First-principles data

La2Pd4Pt2Ga [C2/m, #12] / r2SCAN meta-GGA / formation energy from the elements: -0.9 eV atom⁻¹
CrCuMn2O4F4 [Immm, #71] / BEEF-vdW (remark: doubtful: it includes the strain energy of another functional's geometry) / formation energy from the elements: -1.8 eV atom⁻¹
VMnAl2 [F-43m] / r2SCAN meta-GGA / formation energy from the elements: -0.2 eV atom⁻¹
Li2BeGeSe4 [I-4, #82] / MACE-MPA-0+D3(BJ) (machine-learned potential) / formation energy from the elements: -0.8 eV atom⁻¹
Nb3WPt2Al6 [R3m, #160] / DFT (PBEsol) / formation energy from the elements: -0.6 eV atom⁻¹
MgYPd4Sn2 [R-3m, #166] / DFT (PBEsol) / formation energy from the elements: -0.8 eV atom⁻¹
NaCuBrI [P3m1, #156] / r2SCAN meta-GGA / formation energy from the elements: -1.0 eV atom⁻¹
Ca3PdCu [P21/m] / PET-MAD-S 1.6 (machine-learned potential) / formation energy from the elements: -0.4 eV atom⁻¹
Rb4Au2O [C2/m, #12] / r²SCAN+D3(BJ) / formation energy from the elements: -0.6 eV atom⁻¹
HfPtZn [Cmcm] / SG4 (remark: doubtful: it includes the strain energy of another functional's geometry) / formation energy from the elements: -0.8 eV atom⁻¹
Cs2Li2SiO4 [P-1] / r2SCAN meta-GGA / formation energy from the elements: -2.4 eV atom⁻¹
ScAgGe [P-6m2, #187] / DFT (PBEsol) / formation energy from the elements: -0.5 eV atom⁻¹